We ran r²SCAN on orthorhombic ScAg2 (space group No. 63) and found that its NN Ag–Ag separation is 2.88 Å and its minimum Sc–Ag interatomic distance is 2.89 Å.